First-principles data

Crystal  Symmetry  Method  Remark  Formation energy referenced to the Cm phases of Cs₄As₃Cl₃ and Cs₄Bi₃Cl₃ [meV/atom]
Cs₄Bi₂AsCl₃  Cm  SCAN  doubtful: it includes the strain energy of another functional's geometry  16.71